Computed values

W vacancy near the interface of h-BN on monolayer WSe$_2$, 3.2 Å into the monolayer WSe2 from interface 2, at a site bonded to 6 Se by HSE06+D3(BJ) (remark: one site in one model; shallow levels aren't counted; includes a wider rearrangement of the stack; the carrier is trapped on other atoms nearby) -> stable charge with the Fermi level at the VBM of monolayer WSe2 0.00 e, stable charge with the Fermi level at the CBM of monolayer WSe2 -2 e